Simulation summary

We ran r²SCAN on the neutral Cu$_\text{Ni}$ defect in Cu$_2$NiCo (R3m) (36-atom host supercell) and found that its DOS near E$_F$ (about ±0.4 eV) is 0.685 states/eV per atom, its spin polarization around the Fermi energy is -58.91 %, its net spin magnetic moment per cell is 20.74 μB and its largest single-site spin moment (m$_{max}$) is 1.899 μB.

We ran r2SCAN+D3(BJ)-ATM on Cu$_3$LaGe$_2$ (P6$_3$/mmc) and found that its DOS near E$_F$ (about ±0.4 eV) is 0.380 states/eV per atom.